Relaxed structures from a DFT study of cyclo[C(CH3)N(CH3)SiN(CH3)] adsorbed on Ni(111)

They can include metastable forms and reference structures, such as a clean host or a free molecule. Learned potentials proposed many of the starting structures, and made any amorphous part.

A slab (C4H9N2Ni64Si, net moment 38.5 μB), relaxed in rev-vdW-DF2 with the first 32 atoms held:
80
Lattice="9.8909 0 0 -4.9455 8.5658 0 0 0 22.5" pbc="T T F"
Ni 0 0 6
Ni 2.473 0 6
Ni 4.946 0 6
Ni 7.418 0 6
Ni -1.236 2.141 6
Ni 1.236 2.141 6
Ni 3.709 2.141 6
Ni 6.182 2.141 6
Ni -2.473 4.283 6
Ni 0 4.283 6
Ni 2.473 4.283 6
Ni 4.946 4.283 6
Ni -3.709 6.424 6
Ni -1.236 6.424 6
Ni 1.236 6.424 6
Ni 3.709 6.424 6
Ni 0 1.428 8.019
Ni 2.473 1.428 8.019
Ni 4.946 1.428 8.019
Ni 7.418 1.428 8.019
Ni -1.236 3.569 8.019
Ni 1.236 3.569 8.019
Ni 3.709 3.569 8.019
Ni 6.182 3.569 8.019
Ni -2.473 5.71 8.019
Ni 0 5.71 8.019
Ni 2.473 5.71 8.019
Ni 4.946 5.71 8.019
Ni -3.709 7.852 8.019
Ni -1.236 7.852 8.019
Ni 1.236 7.852 8.019
Ni 3.709 7.852 8.019
Ni 1.245 0.704 10.032
Ni 3.719 0.714 10.033
Ni 6.18 0.714 10.026
Ni 8.655 0.703 10.015
Ni 0.009 2.854 10.021
Ni 2.483 2.853 10.025
Ni 7.424 2.855 10.028
Ni 1.249 4.995 10.023
Ni -2.45 7.135 10.013
Ni -0.006 7.126 10.043
Ni 2.47 7.126 10.02
Ni 4.942 7.134 9.996
Ni 4.957 2.884 10.078
Ni -1.241 4.994 10.065
Ni 3.745 4.981 10.067
Ni 6.193 4.982 10.055
Ni 2.483 0.013 12.042
Ni -1.2 2.093 11.987
Ni 1.252 2.135 12.027
Ni 3.704 2.132 12.024
Ni 6.182 2.087 12.013
Ni 0.047 4.273 12.015
Ni 2.476 4.274 12.022
Ni 1.231 6.414 12.03
Ni 3.697 6.441 11.988
Ni -3.704 6.488 11.954
Ni 0.002 8.547 12.03
Ni 2.473 8.549 12.02
Ni 4.945 8.564 12.018
Ni -2.418 4.205 12.101
Ni -1.249 6.425 12.138
Ni 4.972 4.279 12.332
Si -2.804 5.883 13.919
N 7.236 3.993 14.062
C 5.835 3.749 14.222
N 5.266 5.015 14.162
H 8.239 2.17 14.518
H -0.689 3.661 14.672
H 3.804 6.412 14.675
C -1.684 3.225 14.844
H 3.266 4.721 14.832
H 5.808 1.7 14.878
H 4.242 2.528 14.977
C 4.118 5.402 14.979
C 5.324 2.658 15.112
H 7.97 3.272 15.921
H 4.402 5.415 16.047
H 5.523 2.909 16.172

A slab (C4H9N2Ni64Si, net moment 38.2 μB), relaxed in rev-vdW-DF2 with the first 32 atoms held:
80
Lattice="9.8909 0 0 -4.9455 8.5658 0 0 0 22.5" pbc="T T F"
Ni 0 0 6
Ni 2.473 0 6
Ni 4.946 0 6
Ni 7.418 0 6
Ni -1.236 2.141 6
Ni 1.236 2.141 6
Ni 3.709 2.141 6
Ni 6.182 2.141 6
Ni -2.473 4.283 6
Ni 0 4.283 6
Ni 2.473 4.283 6
Ni 4.946 4.283 6
Ni -3.709 6.424 6
Ni -1.236 6.424 6
Ni 1.236 6.424 6
Ni 3.709 6.424 6
Ni 0 1.428 8.019
Ni 2.473 1.428 8.019
Ni 4.946 1.428 8.019
Ni 7.418 1.428 8.019
Ni -1.236 3.569 8.019
Ni 1.236 3.569 8.019
Ni 3.709 3.569 8.019
Ni 6.182 3.569 8.019
Ni -2.473 5.71 8.019
Ni 0 5.71 8.019
Ni 2.473 5.71 8.019
Ni 4.946 5.71 8.019
Ni -3.709 7.852 8.019
Ni -1.236 7.852 8.019
Ni 1.236 7.852 8.019
Ni 3.709 7.852 8.019
Ni 1.224 0.705 10.043
Ni 3.714 0.72 10.01
Ni 6.206 0.706 10.044
Ni 0 2.843 10.03
Ni 7.429 2.844 10.031
Ni 2.476 2.854 10.029
Ni 4.953 2.854 10.028
Ni -1.23 4.987 10.029
Ni 1.245 4.988 10.021
Ni 6.185 4.987 10.02
Ni -2.47 7.137 10.015
Ni 0.009 7.138 10.015
Ni 2.491 7.137 10.048
Ni 4.94 7.136 10.047
Ni 8.661 0.702 10.072
Ni 3.715 5.016 10.057
Ni 2.513 0.003 11.994
Ni 4.919 0.005 11.993
Ni 3.714 2.146 12.027
Ni 1.257 2.158 12.028
Ni 6.172 2.159 12.027
Ni -2.468 4.286 12.028
Ni 0.01 4.285 12.029
Ni 2.482 4.282 12.029
Ni 4.949 4.282 12.03
Ni -3.672 6.389 11.989
Ni -1.229 6.418 12.014
Ni 1.214 6.39 11.987
Ni -1.23 2.186 12.084
Ni -4.874 8.535 12.111
Ni 2.414 8.538 12.113
Ni 3.717 6.428 12.215
Si 8.665 1.12 14.026
N 2.609 8.169 14.039
N 4.835 8.171 14.038
C 3.722 7.216 14.057
H -3.35 6.998 14.522
H 0.905 6.992 14.522
H 1.781 0.195 14.699
H 5.66 0.189 14.697
C -3.861 7.922 14.845
C 1.412 7.918 14.845
H 2.838 5.513 15.027
H 4.609 5.514 15.028
C 3.723 6.155 15.129
H -4.118 7.843 15.915
H 1.669 7.841 15.915
H 3.724 6.608 16.14

A slab (C4H9N2Ni64Si, net moment 38.3 μB), relaxed in rev-vdW-DF2 with the first 32 atoms held:
80
Lattice="9.8909 0 0 -4.9455 8.5658 0 0 0 22.5" pbc="T T F"
Ni 0 0 6
Ni 2.473 0 6
Ni 4.946 0 6
Ni 7.418 0 6
Ni -1.236 2.141 6
Ni 1.236 2.141 6
Ni 3.709 2.141 6
Ni 6.182 2.141 6
Ni -2.473 4.283 6
Ni 0 4.283 6
Ni 2.473 4.283 6
Ni 4.946 4.283 6
Ni -3.709 6.424 6
Ni -1.236 6.424 6
Ni 1.236 6.424 6
Ni 3.709 6.424 6
Ni 0 1.428 8.019
Ni 2.473 1.428 8.019
Ni 4.946 1.428 8.019
Ni 7.418 1.428 8.019
Ni -1.236 3.569 8.019
Ni 1.236 3.569 8.019
Ni 3.709 3.569 8.019
Ni 6.182 3.569 8.019
Ni -2.473 5.71 8.019
Ni 0 5.71 8.019
Ni 2.473 5.71 8.019
Ni 4.946 5.71 8.019
Ni -3.709 7.852 8.019
Ni -1.236 7.852 8.019
Ni 1.236 7.852 8.019
Ni 3.709 7.852 8.019
Ni 1.244 0.717 10.027
Ni 3.718 0.713 10.027
Ni 6.189 0.732 10.047
Ni 8.659 0.725 10.029
Ni 4.969 2.843 10.048
Ni 2.48 2.853 10.028
Ni 1.234 4.989 10.026
Ni 3.712 4.988 10.015
Ni 6.197 4.986 10.029
Ni -2.46 7.133 10.027
Ni 0.008 7.136 10.029
Ni 2.472 7.135 10.016
Ni 4.946 7.133 10.01
Ni -0.007 2.851 10.061
Ni 7.423 2.853 10.057
Ni -1.237 4.982 10.061
Ni 2.487 0 12.03
Ni 4.951 0.001 12.029
Ni 1.27 2.13 12.034
Ni 3.718 2.134 12.03
Ni 2.483 4.28 12.026
Ni 4.911 4.291 11.99
Ni -1.221 6.447 12.031
Ni 1.245 6.424 12.025
Ni 3.71 6.418 12.01
Ni -3.716 6.451 11.993
Ni -4.918 8.536 11.995
Ni 2.469 8.523 11.989
Ni 8.667 2.068 12.112
Ni 0.042 4.299 12.085
Ni 7.369 4.321 12.108
Ni 6.189 2.142 12.218
N 8.253 2.043 14.042
Si -0.868 3.756 14.031
N 7.156 3.982 14.037
C 6.874 2.543 14.059
H 5.3 4.894 14.534
H 3.119 8.548 14.528
H -0.198 0.682 14.702
H -3.143 5.919 14.703
C 8.622 0.879 14.849
C 6.358 4.902 14.85
H 5.825 0.941 15.04
H 4.959 2.486 15.038
C 5.952 2.027 15.137
H 8.43 1.066 15.92
H 6.423 4.638 15.92
H 6.351 2.252 16.145
